First-principles data

gaseous PH2(NHMe), name: (methylamino)phosphine by ωB97M-V without VV10//ωB97X-D3(BJ) -> dipole moment μ 1.51 D
gaseous ReO2F, name: fluorodioxorhenium by ωB97M-V without VV10//ωB97X-D3(BJ) -> dipole moment μ 1.30 D